DFT results

Crystal	System	Method	Remark	NQCC C_Q for ¹⁷O [MHz]	Asymmetry parameter η of the electric field gradient tensor
amorphous InGaZnO4	O atom (bonded to 2 In and 1 Ga at 1.88 to 2.17 Å), defect-free, quenched sample 7	r²SCAN	such values missed their lab check; a learned potential made the glass	6.48	0.49